Q: What does DFT-HSE06 give for K3DyY2Se6 [C2/m] (remark: 4f levels left out)?
A: The calculated E_g is 2.75 eV.

Task: estimate the DFT-HSE06 result for LiBiSnCl6 [P-31c].
Answer: calculated E_g 3.34 eV

Task: estimate the DFT-r2SCAN result for Hf6Co5Ir [Immm].
Answer: calculated E_g 0.00 eV

Q: What does DFT-HSE06 give for C11H7ClO3 [P-1]?
A: The calculated E_g is 3.87 eV.